When the (111) surface plane of URe3C (uranium rhenium carbide) in Pm-3m is calculated with r2SCAN, the electron work function is 4.82 eV. When the (100) surface of TaNiAs2 in Pnma (no spin) is calculated with r2SCAN, the electron work function is 4.41 eV. When a Nb6GeSb(111) slab in Pm-3 is calculated with r2SCAN, the electron work function is 3.75 eV. When an intermetallic ZrCu2Cd(211) slab in Fm-3m is calculated with r2SCAN, the electron work function is 3.96 eV. When the (110) surface plane of WNiB2 (tungsten nickel boride) in Pmma (spin polarization neglected) is calculated with r2SCAN, the electron work function is 4.95 eV. We ran r2SCAN on a Ta3CAs(130) slab in Cmcm and found that its electron work function is 3.99 eV. When the (110) surface plane of UTc3C (uranium technetium carbide) in Pm-3m is calculated with PBEsol, the electron work function is 4.06 eV. When the (112) surface plane of ThPd2Si2 (thorium palladium silicide) in I4/mmm is calculated with PBEsol, the electron work function is 4.14 eV. When the (110) surface plane of ThRu3C (thorium ruthenium carbide) in Pm-3m is calculated with r2SCAN, the electron work function is 3.78 eV. When the (310) surface plane of Ac3Cu2Ge4 (actinium copper germanide) in C2/m is calculated with r2SCAN, the electron work function is 3.23 eV. When an intermetallic Nb6SnBi(111) slab in Pm-3 is calculated with PBEsol, the electron work function is 3.87 eV. When an intermetallic PrPd5Al2(101) slab in I4/mmm is calculated with r2SCAN, the electron work function is 4.28 eV. When the (110) surface plane of TaRu3C (tantalum ruthenium carbide) in Pm-3m is calculated with PBEsol, the electron work function is 4.45 eV. When the (102) surface plane of PrPd2Si2 (praseodymium palladium silicide) in I4/mmm is calculated with r2SCAN, the electron work function is 3.57 eV. We ran r2SCAN on the (103) surface plane of PrCu2Si2 (praseodymium copper silicide) in I4/mmm and found that its electron work function is 3.97 eV.